Relaxed structures from a DFT study of these cases:
- an O vacancy with added 2 H near the interface of amorphous HfO2 on amorphous SiO2
- an O vacancy near the interface of amorphous HfO2 on amorphous SiO2

They can include metastable forms and reference structures, such as a clean host or a free molecule. Learned potentials proposed many of the starting structures, and made any amorphous part.

A periodic cell (H2Hf40O149Si35, charge +1, net moment 1 μB), relaxed in r2SCAN:
226
Lattice="11 0 0 0 11 0 0 0 24.3671" pbc="T T T"
O 6.982 3.666 0.127
Si 7.945 2.347 0.229
Hf 8.02 7.322 0.165
Hf 3.321 10.744 0.205
O 1.212 3.232 0.566
O 0.868 8.716 0.685
Hf 4.332 7.58 0.869
O 6.973 1.235 0.957
O 9.282 2.75 1.096
Hf 10.588 4.547 1.133
O 6.24 8.001 1.216
O 1.663 0.299 1.267
O 9.032 8.684 1.385
O 8.71 5.809 1.522
Hf 7.233 10.052 1.463
Hf 10.836 10.446 1.479
O 4.029 0.867 1.844
O 3.476 9.271 1.837
O 8.956 0.107 1.996
Hf 2.321 2.11 2.043
O 0.686 5.771 2.235
O 4.144 3.366 2.503
O 3.465 6.686 2.452
Hf 5.659 1.927 2.689
O 5.853 10.772 2.95
O 0.078 1.17 2.999
O 7.361 2.994 3.003
O 0.173 9.123 3.045
Hf 9.197 1.821 3.146
Hf 1.599 7.595 3.149
O 9.806 4.056 3.229
Hf 7.921 4.945 3.245
O 7.499 9.06 3.269
O 1.442 3.325 3.389
Hf 9.311 8.25 3.368
Hf 3.752 10.408 3.481
Hf 4.037 5.086 3.665
O 6.002 5.457 3.707
O 2.553 0.953 3.878
Hf 0.403 4.887 4.282
O 10.898 7.015 4.284
O 8.175 0.546 4.411
O 8.354 6.632 4.358
O 2.768 8.695 4.398
O 2.187 5.906 4.533
O 5.352 1.682 4.62
Hf 6.702 10.004 4.849
Hf 1.111 1.82 4.989
O 10.022 2.24 5.192
O 4.705 10.104 5.202
O 3.845 3.864 5.274
O 9.218 9.097 5.277
O 7.716 4.373 5.526
O 6.156 8.087 5.457
O 4.468 6.23 5.641
O 1.266 3.759 5.813
Hf 6.55 6.16 5.78
O 0.35 0.069 5.953
O 10.251 5.218 6.013
Hf 9.271 0.211 6.082
Hf 9.834 7.224 6.096
Hf 4.08 8.311 6.093
Hf 4.47 2.228 6.303
Hf 2.671 5.119 6.533
O 2.484 1.586 6.576
Hf 9.179 3.55 6.612
O 7.343 10.545 6.713
O 0.303 8.038 7.018
O 8.412 1.767 7.104
O 8.149 6.739 7.089
O 2.841 7.08 7.243
O 2.793 9.783 7.393
O 4.907 0.539 7.462
Hf 0.818 9.851 7.536
O 5.948 2.89 7.567
O 5.098 8.67 7.84
O 3.454 3.678 7.865
O 5.986 5.81 8
O 9.797 10.433 7.997
Hf 6.783 0.933 8.086
O 0.041 2.913 8.131
O 1.284 5.346 8.159
Hf 1.897 2.159 8.404
O 8.853 4.081 8.65
Hf 7.947 6.01 8.948
Hf 4.058 10.361 8.903
O 0.955 0.413 9.036
Hf 5.115 4.129 9.117
Hf 2.119 7.015 9.113
O 9.911 6.392 9.394
Hf 5.18 7.476 9.388
O 3.43 1.333 9.469
Hf 10.958 4.479 9.455
O 0.793 8.569 9.503
O 6.161 10.413 9.527
O 8.233 1.128 9.57
O 3.909 5.938 9.59
O 3.438 8.506 9.735
Hf 10.041 0.273 9.777
O 7.245 7.679 9.804
H 1.592 3.459 10.021
O 6.022 2.323 10.079
O 6.859 4.728 10.174
Hf 7.991 2.992 10.417
O 1.22 5.858 10.704
O 9.366 9.524 10.7
O 10.153 2.08 10.781
Hf 10.493 7.782 10.784
O 4.001 3.769 10.859
Hf 7.239 9.471 10.922
O 9.463 4.439 11.23
O 4.02 10.707 11.222
Hf 4.359 1.798 11.3
O 5.373 8.461 11.309
H 9.185 5.349 11.575
Hf 2.36 4.545 11.811
O 9.003 6.779 11.941
O 7.457 0.008 12.115
Si 4.319 9.412 12.132
O 2.619 2.343 12.373
O 8.124 2.503 12.475
O 0.448 7.795 12.49
Hf 10.283 2.961 12.583
O 5.609 1.759 12.851
O 3.047 8.733 12.878
Si 7.127 1.28 13.04
O 3.313 5.805 13.047
O 7.32 8.352 13.014
O 0.858 4.237 13.363
Si 8.446 7.225 13.37
O 5.257 9.875 13.414
O 0.325 1.565 13.476
Si 1.927 1.562 13.646
O 2.416 0.037 13.721
Si 0.14 7.766 14.059
Si 6.15 8.748 14.137
O 7.782 5.999 14.2
Si 2.456 9.503 14.195
Si 4.261 6.1 14.32
O 5.311 7.372 14.271
O 9.545 7.991 14.276
O 9.632 4.204 14.398
O 7.537 0.95 14.569
O 5.069 4.701 14.552
O 1.022 8.951 14.694
Si 0.215 4.772 14.769
O 0.433 6.35 14.807
O 2.49 2.331 14.945
Si 8.321 4.865 15.222
O 7.019 9.422 15.334
O 3.424 9.329 15.476
O 7.155 3.874 15.74
O 3.458 6.363 15.721
Si 7.66 10.888 15.774
Si 5.517 3.95 15.917
O 4.83 2.491 16.122
O 0.58 4.069 16.144
Si 3.281 2.046 16.329
O 9.194 10.932 16.319
O 9.105 5.514 16.455
O 3.024 0.527 16.767
O 0.254 1.51 16.906
O 6.793 0.355 17.046
Si 3.336 9.967 16.96
O 4.987 4.828 17.185
Si 4.179 6.25 17.18
Si 0.88 2.972 17.309
O 2.491 2.925 17.444
O 5.336 7.358 17.408
Si 9.98 0.694 17.53
O 4.737 9.891 17.676
O 2.348 9.108 17.905
Si 8.949 5.765 18.048
Si 6.13 10.429 18.18
O 9.117 1.845 18.309
O 3.072 6.541 18.322
O 7.638 6.607 18.266
O 10.24 6.58 18.528
O 6.979 9.09 18.526
Si 6.429 7.567 18.591
O 0.197 3.413 18.703
O 10.38 10.615 18.668
O 8.749 4.371 18.818
Si 2.585 7.943 19.025
Si 9.671 3.108 19.183
O 5.922 0.31 19.492
O 1.21 7.698 19.774
Si 10.685 7.264 19.921
O 5.87 7.14 20.046
O 3.645 8.42 20.167
Si 9.849 10.209 20.156
O 9.822 8.597 20.253
O 8.365 10.782 20.416
Si 6.962 0.525 20.693
O 7.142 2.111 20.836
O 9.618 2.864 20.782
O 10.51 6.164 21.1
Si 4.687 7.558 21.075
O 10.832 10.872 21.254
Si 8.285 2.846 21.704
O 3.898 6.268 21.655
O 6.283 10.941 22.021
O 7.765 4.324 22.078
O 5.384 8.463 22.244
O 0.963 1.837 22.619
Si 0.383 0.308 22.702
O 2.547 4.096 22.738
O 5.153 4.213 22.678
Si 10.637 6.539 22.677
O 0.982 7.496 22.703
Si 3.822 5.136 22.84
Si 6.127 9.693 23.002
O 1.684 10.258 22.999
O 8.467 2.005 23.087
O 9.365 7.378 23.13
Si 6.624 4.614 23.207
Si 1.964 2.78 23.497
O 6.692 6.142 23.635
Si 1.572 8.662 23.617
O 10.74 5.27 23.687
O 3.184 8.607 23.826
O 7.502 9.305 23.762
O 10.424 0.017 23.938
O 3.121 1.795 24.078
O 3.849 5.918 24.243
O 5.276 10.231 24.292

A periodic cell (H2Hf40O149Si35, charge -1, net moment 1 μB), relaxed in r2SCAN:
226
Lattice="11 0 0 0 11 0 0 0 24.3671" pbc="T T T"
O 6.979 3.62 0.117
Si 7.962 2.316 0.234
Hf 8.028 7.27 0.225
Hf 3.325 10.747 0.193
O 1.237 3.218 0.549
O 0.87 8.735 0.678
O 6.991 1.2 0.947
Hf 4.33 7.583 0.863
O 9.298 2.716 1.09
O 1.671 0.335 1.229
Hf 10.575 4.53 1.151
O 6.242 7.976 1.222
O 9.032 8.648 1.409
O 8.726 5.754 1.537
Hf 7.253 10.032 1.488
Hf 10.859 10.465 1.499
O 4.053 0.866 1.812
O 3.486 9.278 1.819
O 8.966 0.082 2.018
Hf 2.364 2.134 2.038
O 0.693 5.759 2.22
O 3.48 6.688 2.438
O 4.162 3.368 2.486
Hf 5.674 1.922 2.683
O 5.87 10.766 2.947
O 0.076 1.126 3.008
O 7.384 2.965 3.004
O 0.202 9.132 3.042
Hf 9.205 1.796 3.197
O 9.838 4.016 3.229
Hf 1.617 7.591 3.16
O 7.506 9.053 3.292
O 1.444 3.31 3.357
Hf 7.952 4.908 3.359
Hf 9.334 8.271 3.407
Hf 3.781 10.405 3.477
Hf 4.068 5.099 3.688
O 6.034 5.444 3.709
O 2.563 0.939 3.837
Hf 0.426 4.883 4.273
O 10.924 7.021 4.274
O 8.192 0.53 4.446
O 8.397 6.653 4.367
O 2.795 8.701 4.373
O 2.203 5.911 4.516
O 5.344 1.677 4.595
Hf 6.725 9.996 4.891
Hf 1.121 1.788 4.98
O 10.04 2.215 5.209
O 3.847 3.858 5.247
O 4.727 10.098 5.197
O 9.241 9.098 5.301
O 7.799 4.393 5.518
O 6.189 8.077 5.487
O 4.493 6.225 5.616
O 1.283 3.746 5.771
Hf 6.581 6.146 5.841
O 0.366 0.052 5.941
O 10.288 5.226 5.992
Hf 9.864 7.213 6.116
Hf 4.094 8.306 6.102
Hf 9.29 0.205 6.156
Hf 4.487 2.235 6.303
O 2.505 1.59 6.531
Hf 2.662 5.115 6.549
Hf 9.319 3.534 6.721
O 7.346 10.562 6.747
O 0.366 7.996 7.002
O 8.189 6.755 7.119
O 8.448 1.776 7.165
O 2.855 7.073 7.21
O 4.917 0.555 7.448
O 2.797 9.786 7.353
O 5.969 2.905 7.536
Hf 0.806 9.833 7.557
O 3.481 3.669 7.822
O 5.094 8.678 7.83
O 0.021 2.958 8.014
O 6.018 5.805 7.954
O 9.833 10.376 7.999
Hf 6.781 0.972 8.134
O 1.317 5.304 8.155
Hf 1.878 2.198 8.354
O 8.815 4.095 8.678
Hf 4.024 10.381 8.882
O 0.975 0.472 8.955
Hf 7.958 6.032 8.987
Hf 5.11 4.147 9.109
Hf 2.071 6.995 9.075
O 3.417 1.353 9.434
O 9.922 6.411 9.438
Hf 5.141 7.492 9.393
O 3.916 5.936 9.519
O 0.79 8.587 9.468
O 6.093 10.441 9.521
Hf 10.954 4.401 9.64
O 8.165 1.103 9.687
O 3.404 8.516 9.705
Hf 10.092 0.405 9.801
O 7.176 7.675 9.806
O 5.989 2.347 10.025
H 1.63 3.427 9.959
O 6.812 4.764 10.18
Hf 7.973 3.026 10.426
O 10.144 2.37 10.54
O 9.227 9.49 10.541
O 1.283 5.869 10.671
O 3.973 3.778 10.835
Hf 10.442 7.888 10.753
Hf 7.217 9.508 10.882
O 3.967 10.729 11.222
Hf 4.346 1.818 11.267
O 9.342 4.529 11.283
O 5.318 8.474 11.315
H 9.088 5.456 11.599
Hf 2.292 4.521 11.805
O 8.935 6.864 11.905
Si 4.267 9.431 12.123
O 7.435 10.954 12.183
O 2.647 2.335 12.398
O 8.171 2.467 12.433
Hf 10.394 3.076 12.485
O 0.384 7.747 12.485
O 5.638 1.79 12.796
O 2.986 8.754 12.867
Si 7.149 1.29 13.016
O 7.257 8.37 13.02
O 3.261 5.826 13.089
Si 8.389 7.253 13.346
O 5.177 9.893 13.431
O 0.316 1.637 13.478
O 0.905 4.271 13.46
Si 1.905 1.579 13.648
O 2.378 0.052 13.768
O 7.744 5.991 14.146
Si 0.085 7.76 14.05
Si 6.097 8.774 14.128
Si 2.392 9.509 14.185
Si 4.223 6.114 14.329
O 5.269 7.395 14.299
O 9.489 7.985 14.28
O 9.638 4.244 14.425
O 7.503 1.003 14.58
O 5.057 4.724 14.569
O 0.953 8.965 14.673
Si 0.207 4.796 14.821
O 0.393 6.382 14.872
O 2.47 2.327 14.971
Si 8.303 4.896 15.193
O 6.971 9.459 15.324
O 3.338 9.31 15.487
O 7.156 3.884 15.728
O 3.474 6.367 15.774
Si 7.627 10.917 15.753
Si 5.52 3.952 15.907
O 4.835 2.49 16.109
O 0.532 4.103 16.224
Si 3.289 2.046 16.328
O 9.164 10.931 16.311
O 8.997 5.623 16.445
O 3.081 0.53 16.809
O 0.253 1.497 16.898
O 6.769 0.365 17.047
Si 3.33 9.956 16.961
O 4.995 4.792 17.209
Si 4.246 6.246 17.197
Si 0.883 2.956 17.319
O 5.482 7.279 17.384
Si 9.976 0.676 17.509
O 2.494 2.916 17.452
O 4.755 9.8 17.633
O 2.348 9.143 17.96
Si 8.986 5.765 18.052
Si 6.122 10.401 18.155
O 9.115 1.811 18.312
O 3.184 6.601 18.366
O 10.327 6.516 18.514
O 7.754 6.634 18.502
O 7.011 9.091 18.51
Si 6.486 7.562 18.624
O 10.389 10.595 18.645
O 0.226 3.336 18.748
O 8.791 4.333 18.747
Si 2.617 7.971 19.063
Si 9.681 3.071 19.178
O 5.896 0.259 19.485
O 1.247 7.653 19.793
Si 10.716 7.228 19.914
O 5.84 7.177 20.05
Si 9.855 10.185 20.132
O 3.634 8.47 20.236
O 9.854 8.571 20.213
O 8.361 10.742 20.38
Si 6.955 0.473 20.674
O 7.129 2.061 20.826
O 9.59 2.852 20.776
O 10.505 6.15 21.105
Si 4.677 7.566 21.105
O 10.81 10.862 21.245
O 3.89 6.255 21.641
Si 8.259 2.814 21.699
O 6.297 10.879 22.005
O 7.728 4.289 22.062
O 5.398 8.416 22.292
O 0.95 1.827 22.604
Si 0.369 0.298 22.699
O 2.536 4.087 22.713
O 5.137 4.202 22.686
Si 10.618 6.521 22.69
O 0.956 7.493 22.71
Si 3.808 5.129 22.835
Si 6.148 9.66 23.027
O 1.671 10.249 22.972
O 8.465 1.979 23.077
O 9.335 7.344 23.141
Si 6.613 4.586 23.218
Si 1.966 2.763 23.478
Si 1.563 8.664 23.611
O 10.734 5.248 23.686
O 6.694 6.108 23.657
O 3.175 8.604 23.808
O 7.519 9.281 23.785
O 10.418 0.009 23.937
O 3.147 1.778 24.004
O 3.828 5.922 24.228
O 5.278 10.214 24.288

A periodic cell (H2Hf40O149Si35), relaxed in r2SCAN:
226
Lattice="11 0 0 0 11 0 0 0 24.3671" pbc="T T T"
O 6.971 3.661 0.099
Si 7.928 2.338 0.209
Hf 8.005 7.326 0.153
Hf 3.306 10.744 0.199
O 1.186 3.213 0.573
O 0.815 8.704 0.65
O 6.953 1.23 0.934
Hf 4.303 7.576 0.882
O 9.263 2.748 1.073
Hf 10.556 4.549 1.133
O 1.634 0.257 1.246
O 6.218 7.995 1.207
O 9.002 8.676 1.399
O 8.689 5.8 1.49
Hf 7.215 10.056 1.476
Hf 10.803 10.417 1.46
O 3.474 9.27 1.833
O 3.975 0.867 1.851
O 8.938 0.107 1.993
Hf 2.232 2.063 2.074
O 0.656 5.753 2.251
O 4.102 3.353 2.499
O 3.408 6.683 2.45
Hf 5.621 1.933 2.679
O 0.087 1.214 2.919
O 5.825 10.784 2.939
O 7.344 2.979 2.971
O 0.152 9.096 3.039
Hf 9.195 1.826 3.145
O 9.77 4.059 3.212
Hf 7.865 4.943 3.207
Hf 1.57 7.563 3.19
O 7.483 9.088 3.293
O 1.433 3.321 3.437
Hf 9.278 8.24 3.392
Hf 3.723 10.403 3.483
O 5.954 5.476 3.618
Hf 3.998 5.073 3.654
O 2.511 0.927 3.893
Hf 0.359 4.852 4.313
O 8.308 6.621 4.334
O 10.858 6.985 4.305
O 8.188 0.542 4.414
O 2.756 8.692 4.401
O 5.358 1.692 4.616
O 2.141 5.891 4.552
Hf 6.675 10.058 4.866
Hf 1.111 1.831 5.041
O 10.018 2.264 5.179
O 4.677 10.146 5.21
O 3.835 3.856 5.263
O 9.232 9.065 5.297
O 7.592 4.371 5.437
O 6.135 8.128 5.453
O 4.454 6.248 5.58
Hf 6.516 6.197 5.755
O 0.356 0.067 5.929
O 1.236 3.751 5.875
O 10.169 5.174 6.006
Hf 9.277 0.188 6.107
Hf 9.842 7.21 6.129
Hf 4.077 8.344 6.107
Hf 4.496 2.239 6.322
Hf 2.677 5.121 6.54
O 2.5 1.594 6.588
Hf 8.999 3.573 6.558
O 7.325 10.562 6.725
O 0.367 7.976 7
O 8.427 1.741 7.101
O 8.117 6.744 7.067
O 2.923 7.071 7.263
O 2.817 9.782 7.373
O 4.939 0.574 7.508
Hf 0.821 9.828 7.514
O 5.993 2.908 7.556
O 3.488 3.672 7.835
O 5.112 8.706 7.853
O 9.815 10.364 7.948
O 5.945 5.82 7.971
O 1.268 5.381 8.086
Hf 6.82 0.957 8.159
Hf 1.905 2.123 8.443
O 0.013 2.792 8.427
O 8.726 4.104 8.526
Hf 7.945 6.023 8.941
Hf 4.075 10.355 8.912
O 1 0.33 8.983
Hf 5.08 4.134 9.122
Hf 2.076 7.032 9.08
O 9.92 6.357 9.329
Hf 5.142 7.449 9.371
O 3.42 1.329 9.51
Hf 0.007 4.482 9.5
O 0.754 8.557 9.492
O 8.398 1.288 9.612
O 3.865 5.913 9.612
O 6.223 10.443 9.557
H 1.866 3.655 9.742
O 3.413 8.506 9.711
Hf 10.097 0.196 9.824
O 7.185 7.683 9.752
O 5.977 2.311 10.04
O 6.796 4.792 10.179
Hf 7.92 3.101 10.427
O 1.217 5.878 10.687
O 9.337 9.437 10.651
Hf 10.481 7.69 10.801
O 4.047 3.768 10.921
Hf 7.253 9.405 10.94
O 9.567 4.091 11.014
H 0.715 3.499 11.212
O 4.042 10.694 11.233
O 10.57 1.343 11.328
Hf 4.352 1.791 11.338
O 5.336 8.428 11.302
Hf 2.378 4.556 11.816
O 8.945 6.783 11.826
Si 4.313 9.394 12.145
O 7.489 10.952 12.119
O 2.621 2.354 12.427
O 8.182 2.459 12.441
Hf 10.355 2.86 12.52
O 0.45 7.683 12.505
O 5.669 1.739 12.829
O 3.013 8.757 12.879
Si 7.187 1.246 13.014
O 7.3 8.304 12.993
O 3.36 5.782 13.077
O 0.897 4.307 13.35
Si 8.428 7.145 13.277
O 5.257 9.838 13.429
O 2.325 0.057 13.727
Si 1.949 1.623 13.756
O 0.371 1.798 13.876
O 7.761 5.914 14.102
Si 0.119 7.696 14.068
Si 6.172 8.718 14.138
O 9.514 7.882 14.232
Si 2.381 9.521 14.181
O 5.33 7.348 14.316
O 9.664 4.192 14.437
Si 4.292 6.066 14.362
O 7.58 0.933 14.556
O 5.09 4.664 14.619
O 0.956 8.935 14.668
Si 0.242 4.74 14.771
O 0.445 6.327 14.887
O 2.727 2.324 14.981
Si 8.346 4.872 15.194
O 7.067 9.402 15.311
O 3.345 9.351 15.467
Si 7.722 10.861 15.748
O 7.212 3.871 15.772
O 3.505 6.346 15.773
Si 5.585 3.931 15.979
O 0.623 4.03 16.151
O 4.961 2.458 16.255
O 9.263 10.903 16.281
Si 3.401 2.04 16.41
O 9.031 5.648 16.42
O 3.121 0.532 16.872
O 0.346 1.456 16.933
O 6.877 0.307 17.044
Si 3.371 9.954 16.959
O 5.028 4.798 17.245
Si 4.244 6.23 17.22
Si 0.942 2.939 17.312
O 5.452 7.287 17.43
Si 10.044 0.65 17.503
O 2.552 2.925 17.479
O 4.823 9.79 17.562
O 2.396 9.125 17.945
Si 8.991 5.759 18.03
Si 6.172 10.372 18.142
O 9.171 1.793 18.283
O 3.153 6.565 18.366
O 10.313 6.534 18.506
O 7.726 6.581 18.48
O 7.027 9.056 18.551
O 10.404 10.561 18.648
O 0.252 3.358 18.715
O 8.812 4.315 18.702
Si 6.484 7.533 18.655
Si 9.711 3.066 19.145
Si 2.618 7.953 19.054
O 5.91 0.255 19.449
O 1.235 7.681 19.778
Si 10.71 7.236 19.905
O 5.855 7.145 20.091
Si 9.853 10.178 20.132
O 3.646 8.448 20.218
O 9.837 8.565 20.233
O 8.365 10.751 20.382
Si 6.953 0.483 20.651
O 9.596 2.853 20.748
O 7.128 2.07 20.796
O 10.511 6.146 21.092
Si 4.672 7.558 21.115
O 10.816 10.86 21.239
Si 8.261 2.822 21.666
O 3.867 6.267 21.671
O 7.728 4.297 22.03
O 6.274 10.901 21.981
O 5.37 8.44 22.298
O 0.928 1.835 22.616
Si 0.361 0.299 22.69
O 5.131 4.21 22.668
Si 10.629 6.534 22.668
O 0.976 7.489 22.682
O 2.524 4.089 22.754
Si 3.801 5.128 22.85
Si 6.118 9.693 23.01
O 1.666 10.252 22.981
O 8.443 1.996 23.059
O 9.358 7.378 23.121
Si 6.612 4.606 23.178
Si 1.937 2.766 23.503
O 6.7 6.134 23.602
Si 1.55 8.659 23.603
O 10.732 5.271 23.683
O 3.16 8.603 23.832
O 7.495 9.314 23.768
O 10.397 0.003 23.92
O 3.096 1.768 24.044
O 3.844 5.908 24.253
O 5.265 10.253 24.285

A periodic cell (H2Hf40O149Si35, charge +1, net moment 1 μB), relaxed in r2SCAN:
226
Lattice="11 0 0 0 11 0 0 0 24.3671" pbc="T T T"
O 6.984 3.663 0.116
Hf 8 7.336 0.139
Si 7.94 2.34 0.21
Hf 3.303 10.743 0.196
O 1.182 3.231 0.563
O 0.838 8.712 0.677
O 6.963 1.232 0.942
Hf 4.309 7.579 0.865
O 9.274 2.743 1.082
Hf 10.563 4.554 1.124
O 6.218 8.011 1.208
O 1.642 0.283 1.268
O 8.995 8.675 1.398
O 8.691 5.804 1.474
Hf 7.213 10.056 1.47
Hf 10.816 10.433 1.476
O 3.999 0.872 1.835
O 3.474 9.277 1.824
O 8.941 0.103 2.001
Hf 2.285 2.103 2.034
O 0.656 5.767 2.246
O 3.409 6.694 2.442
O 4.111 3.361 2.492
Hf 5.633 1.929 2.667
O 5.819 10.787 2.941
O 0.065 1.176 2.991
O 7.338 2.992 2.966
O 0.144 9.101 3.049
Hf 9.182 1.823 3.141
O 9.762 4.073 3.214
Hf 7.867 4.949 3.17
Hf 1.558 7.571 3.165
O 7.478 9.102 3.3
O 1.417 3.33 3.391
Hf 9.269 8.252 3.382
Hf 3.716 10.41 3.47
Hf 3.996 5.09 3.631
O 5.95 5.498 3.608
O 2.53 0.96 3.864
Hf 0.359 4.856 4.303
O 8.293 6.627 4.318
O 10.845 6.982 4.299
O 8.174 0.554 4.425
O 2.745 8.698 4.395
O 2.141 5.896 4.542
O 5.383 1.693 4.615
Hf 6.656 10.078 4.861
Hf 1.093 1.821 4.985
O 9.999 2.281 5.173
O 4.654 10.164 5.212
O 3.874 3.878 5.27
O 9.227 9.074 5.3
O 7.581 4.375 5.423
O 6.11 8.148 5.441
O 4.435 6.273 5.562
Hf 6.502 6.213 5.691
O 1.264 3.748 5.832
O 0.343 0.078 5.947
O 10.177 5.17 6.034
Hf 9.262 0.184 6.112
Hf 9.824 7.212 6.109
Hf 4.056 8.358 6.098
Hf 4.508 2.238 6.3
O 2.516 1.576 6.533
Hf 8.989 3.558 6.515
Hf 2.696 5.125 6.509
O 7.308 10.572 6.73
O 8.077 6.751 7.023
O 0.36 7.954 6.985
O 8.423 1.745 7.121
O 2.935 7.064 7.297
O 2.789 9.795 7.383
O 4.934 0.589 7.518
Hf 0.792 9.802 7.507
O 5.988 2.92 7.565
O 5.095 8.731 7.85
O 3.454 3.661 7.858
O 5.908 5.827 7.982
O 9.789 10.334 7.958
O 1.307 5.35 8.095
Hf 6.814 0.957 8.166
O 0.026 2.846 8.256
Hf 1.886 2.08 8.355
O 8.772 4.145 8.528
Hf 7.874 6.049 8.888
Hf 4.058 10.36 8.905
O 0.952 0.344 8.964
Hf 5.068 4.126 9.117
Hf 2.094 7.003 9.117
Hf 10.86 4.552 9.283
O 9.866 6.402 9.265
Hf 5.124 7.472 9.365
O 3.378 1.321 9.5
O 0.743 8.517 9.496
O 8.411 1.31 9.626
O 6.221 10.455 9.568
O 3.869 5.93 9.665
O 7.172 7.693 9.749
O 3.395 8.515 9.717
Hf 10.075 0.167 9.834
O 5.98 2.334 10.063
H 1.469 3.297 10.172
O 6.818 4.784 10.172
Hf 7.948 3.115 10.436
O 1.185 5.741 10.654
O 9.311 9.416 10.666
O 3.934 3.744 10.849
Hf 10.436 7.687 10.79
H 0.993 3.171 11.033
O 9.764 3.929 10.97
Hf 7.225 9.409 10.957
O 4.042 10.698 11.239
Hf 4.331 1.783 11.329
O 5.326 8.432 11.299
O 10.586 1.253 11.379
O 8.94 6.711 11.818
Hf 2.408 4.613 11.896
O 7.49 10.96 12.124
Si 4.313 9.399 12.155
O 8.167 2.466 12.441
O 2.664 2.374 12.482
O 0.466 7.648 12.455
Hf 10.315 2.742 12.598
O 5.649 1.744 12.824
O 3.021 8.752 12.884
Si 7.16 1.248 13.02
O 7.3 8.272 12.986
O 3.388 5.804 13.127
O 0.849 4.274 13.286
Si 8.427 7.107 13.267
O 5.276 9.83 13.428
O 2.358 0.056 13.731
Si 1.999 1.621 13.799
O 0.415 1.78 13.924
Si 0.13 7.677 14.021
O 7.771 5.892 14.123
O 9.527 7.862 14.187
Si 6.197 8.72 14.151
Si 2.384 9.518 14.185
O 9.657 4.147 14.434
Si 4.32 6.078 14.429
O 5.353 7.357 14.369
O 7.582 0.955 14.555
O 0.949 8.924 14.624
Si 0.234 4.716 14.741
O 5.1 4.666 14.668
O 0.462 6.301 14.824
O 2.766 2.33 15.019
Si 8.358 4.851 15.217
O 7.109 9.421 15.297
O 3.329 9.348 15.477
Si 7.755 10.88 15.749
O 7.22 3.873 15.819
O 3.498 6.346 15.812
Si 5.594 3.936 16.037
O 0.664 4.021 16.108
O 4.974 2.462 16.319
O 9.301 10.94 16.258
O 9.106 5.606 16.417
Si 3.412 2.044 16.463
O 3.097 0.535 16.899
O 0.362 1.48 16.95
Si 3.382 9.961 16.967
O 6.935 0.318 17.059
Si 0.95 2.966 17.316
O 5.038 4.819 17.29
Si 4.213 6.228 17.274
Si 10.052 0.681 17.507
O 2.557 2.946 17.51
O 5.372 7.33 17.498
O 4.862 9.841 17.497
Si 8.995 5.78 18.023
O 2.439 9.113 17.962
Si 6.189 10.397 18.143
O 9.174 1.834 18.268
O 3.097 6.526 18.404
O 7.696 6.605 18.351
O 10.298 6.576 18.511
O 7.013 9.071 18.58
O 0.235 3.421 18.694
O 8.793 4.359 18.741
Si 6.474 7.547 18.665
O 10.39 10.588 18.654
Si 9.703 3.103 19.145
Si 2.62 7.944 19.078
O 5.904 0.29 19.439
O 1.225 7.734 19.802
Si 10.703 7.269 19.912
O 5.912 7.127 20.122
Si 9.838 10.2 20.138
O 3.683 8.423 20.216
O 9.814 8.588 20.241
O 8.355 10.784 20.383
Si 6.94 0.508 20.65
O 9.596 2.863 20.745
O 7.117 2.093 20.811
O 10.513 6.165 21.087
Si 4.707 7.541 21.123
O 10.806 10.866 21.251
Si 8.264 2.834 21.669
O 3.893 6.255 21.674
O 7.738 4.309 22.05
O 6.257 10.907 21.971
O 5.38 8.433 22.313
O 0.932 1.836 22.616
Si 0.356 0.304 22.698
O 2.526 4.092 22.742
O 5.136 4.194 22.691
Si 10.627 6.539 22.665
O 0.972 7.494 22.699
Si 3.809 5.12 22.853
Si 6.117 9.704 23.005
O 1.662 10.258 22.996
O 8.452 2.002 23.061
O 9.354 7.383 23.115
Si 6.614 4.604 23.193
Si 1.932 2.778 23.494
O 6.684 6.133 23.621
Si 1.551 8.663 23.614
O 10.727 5.273 23.677
O 3.163 8.607 23.825
O 7.496 9.33 23.767
O 10.403 0.012 23.939
O 3.087 1.793 24.077
O 3.838 5.903 24.257
O 5.263 10.265 24.28
